First-principles data

r²SCAN run on tantalum arsenide (I4₁md, tetragonal), suspended (001)-oriented film, 2.34 nm in thickness,, 16 atomic layers, unlike faces with the top one Ta-terminated, 300 K, current along the more conductive in-plane <100> axis (remark: not checked against measurements; a lower magnetic state may have been missed; the relaxation wasn't fully converged; magnetic here, unlike the bulk, perhaps spuriously) finished: ballistic Landauer conductance per width = 6.18 G₀/nm, ballistic conductance normalised to cross-sectional area = 0.204 ×10¹⁵ S/m², ballistic conductance per unit area relative to bulk = 5.01, conductivity normalised by its bulk value at the same constant τ = 3.82, relative contribution of the majority spin channel to the total ballistic conductance = 47 %
RPBE on rescaled r2SCAN geometries run on rhenium (P6₃/mmc, hexagonal), suspended (101̄0)-oriented film, 3.11 nm in thickness,, 26 atomic layers, both faces Re-terminated and cut 0.80 Å above the next layer, 300 K, current along [1-210] (remark: not checked against measurements) finished: ballistic Landauer conductance per width = 38.3 G₀/nm, ballistic conductance normalised to cross-sectional area = 0.948 ×10¹⁵ S/m², ballistic conductance per unit area relative to bulk = 0.861, conductivity normalised by its bulk value at the same constant τ = 0.703